DFT results

4H-SiC (space group P63mc), Cl on C's site, 4H polytype, hexagonal (h) C site, charge +3, no free-carrier scattering, 1e20 defects/cm³, averaged over directions
functional: HSE06 (partly with r²SCAN force constants) + T-matrix and Boltzmann transport
remark: the same calculation in r2SCAN missed its lab check on dopants that give free carriers; the defect's scattering is probably a little low; from a small supercell, whose images affect the defect strongly
phonon thermal conductivity degradation (T = 300 K): 49 %
additional thermal resistivity at room temperature: 2.1 m K/kW